* tetragonal In2AlAs3 (space group I-4m2, no. 119), Al on the In site (Al_In), growth conditions giving the lowest defect formation energy: r²SCAN+rVV10 with HSE06 band edges formation energy at the VBM for charge state 0 0.06 eV
* ordered In0.5Ga1.5O3 (space group P-1, #2), Dy substituting for In, in the growth limit that most favours this defect: r²SCAN with HSE06 band edges formation energy at the VBM for charge state +1 0.09 eV, formation energy at the VBM for charge state 0 0.85 eV
* wurtz-stannite Ag2CdGeS4, Ag on the Cd site (Ag_Cd), growth conditions giving the lowest defect formation energy: r²SCAN with HSE06 band edges formation energy at the VBM for charge state 0 0.73 eV, formation energy at the VBM for charge state -1 0.84 eV
* monoclinic Ag2HgSnTe3S (space group Cm, no. 8), N atom occupying a Te lattice site (N_Te), 4b (0.12 0.24 0.73), allowed μi giving the lowest defect E_form: r²SCAN+rVV10 with HSE06 band edges formation energy at the VBM for charge state +1 4.27 eV, formation energy at the VBM for charge state 0 3.94 eV, formation energy at the VBM for charge state -1 3.97 eV